| Formula | Space group | Functional | Remark | Heat of formation [eV atom⁻¹] |
|---|---|---|---|---|
| monoclinic Sc₄CoNi₃Ga₈ | Cm | SevenNet-l3i5 (machine-learned potential) | - | -0.63 |
| tetragonal GdMnRuGe₂ | I4̄m2 | r²SCAN | doubtful: it includes the strain energy of another functional's geometry | -0.66 |